Computed values

Formula, System, Functional, Remark, Result
polar orthorhombic (Pca21) HfO2 with Ti on 12.5% of the cation sites, "(001) film at -2% biaxial strain, one quasi-random Hf28Ti4O64 cell", DFT (LDA), not checked against measurements, "average low-frequency dielectric constant at constant strain 22.4; low-frequency dielectric constant along the growth direction at constant strain 22.4; mean electronic dielectric constant 5.50; static relative permittivity εr along the long axis a at constant strain 20.3; static dielectric tensor component ε22 at constant strain 24.4; polar-axis (c) static dielectric constant, strain-clamped 22.4"
a-SiO2 with a surface OH coverage of 4.1 per nm², "reaction O-[C6H15Si]* + MoCl5 → O-MoCl4* + [C6H15Si]Cl at a full inhibitor layer of (tert-butyl)(dimethylamino)dimethylsilane (bound by SiMe2(tBu)(NMe2) + H* → SiC6H15* + C2H7N; 2.1 per nm²), 1.45 nm² supercell, gas pressure 10 Pa", transition-state theory on r2SCAN+rVV10, not checked against measurements; a higher saddle may lie on the way; one patch of a glass that a learned potential made; the slab has a lower form; with estimated vibrations, "log10 of the net turnover frequency in s⁻¹ at 250 °C, neglecting competing reactions -25.3; log10 of the net turnover frequency in s⁻¹ at 400 °C, neglecting competing reactions -20.0; log10 of the net turnover frequency in s⁻¹ at 550 °C, neglecting competing reactions -16.6"
the Σ13 (52-70)[0001] symmetric tilt grain boundary in hcp Ru, -, DFT (r2SCAN), -, "largest interstitial void radius, measured to the nearest nucleus 2.20 Å"
Al_Ir in Ir(111) (site depth 4.4 Å), -, rev-vdW-DF2, -, signed vertical distance of Al above the clean slab's top atoms -4.41 Å; Al off-centering distance 0.01 Å; r(Al–nearest Ir) 2.71 Å; atoms-in-molecules (AIM) charge of aluminum 2.15 e; maximum displacement of the host atoms 0.03 Å
underdense amorphous InGaZnO4 of density 4.75 g/cm³, "O atom (bonded to 2 In, 1 Ga and 1 Zn; 3.48 Å from the defect) at interstitial H (charge -1; as H on metal; nearest metals In at 1.9 Å, In at 1.9 Å, Ga at 3.2 Å, Ga at 3.2 Å and Zn at 3.3 Å)", LAK on r2SCAN geometries, such values missed their lab check; a learned potential made the glass; usually not the lowest form at this charge; includes a lasting rearrangement of the glass, C_Q(¹⁷O) -2.08 MHz
the reaction W((CH3)3CN)2* → W(CH3C(CH2)(CH3)N)((CH3)3CN)* + H* on W(110), -, harmonic transition-state theory on RPBE//rev-vdW-DF2, a ligand is bound by another atom than usual, "common logarithm of the rate constant of the back reaction in s⁻¹ per site, at 300 °C and unit coverages 0.7"
4H-SiC, "Pd-for-Si substitution (Pd_{Si}), Si(h) site, total magnetization 3 μ_B (q = -1) and 2 μ_B (q = -2)", HISS, -, configuration coordinate displacement ΔQ for the -1/-2 transition 0.67 amu^½ Å; largest shift in atomic position between the relaxed -1 and -2 charge states 0.08 Å
gas-phase dissociative ionization e⁻ + MoO2EtCl → MoO2Cl⁺ + C2H5 + 2 e⁻, -, CCSD(T)//ωB97X-D3(BJ), not checked against measurements; some of this molecule's thresholds have a large triples correction, thermochemical onset at 0 K 12.17 eV